First-principles data

## Pt-Al compound PtAl2 (space group Fm-3m, no. 225), fluorite-type structure, in hydrostatic tension
r2SCAN meta-GGA results
remark: past the first instability in r2SCAN
d_min(Pt–Al) at peak stress (neighbor pairs of the unstrained lattice): 2.91 angstrom
d_max(Pt–Al) at peak stress over pairs that are neighbors at zero strain: 2.91 angstrom
shortest Al–Al bond length at peak stress among bonds present in the unstrained crystal: 3.36 angstrom
maximum Al-Al distance at maximum stress among pairs that are neighbors at zero strain: 3.36 angstrom